1. Ag3GaI4 in #221: r2SCAN+rVV10 mass per unit volume 6.44 g cm⁻³, decomposition energy ΔEd (compound minus competing phases) 123 meV per atom, cohesive energy 2.53 eV/atom, density of states at the Fermi level 0.05 per eV per atom